Formula, Symmetry, System, Method, Remark, "Equilibrium activation energy of diffusion by W vacancies, from its most stable site (W-rich) [eV]", "Equilibrium activation energy of diffusion by W vacancies, from its most stable site (Si-rich) [eV]"
tetragonal tungsten silicide, "I4/mmm, no. 139", "Fe in solid solution, Δμi ≤ 0 and vacancy E_f ≥ 0 as the only bounds on the rich limits, no limits from other compounds", optB86b-vdW on r2SCAN geometries, the same calculation in r2SCAN missed its lab check; may not be converged with the cell's size; this route is in doubt, 9.29, 8.37